crystal  system  theory  remark  Bader charge of reacting H (TS) [e]
otherwise H-covered diamond(110)  reaction CH3* + H* → CH4(g) (recombinative desorption) at two bonded surface atoms (C-CH3 and C-H), 1.07 nm² cell  r2SCAN+rVV10  the saddle covers only part of the step  0.12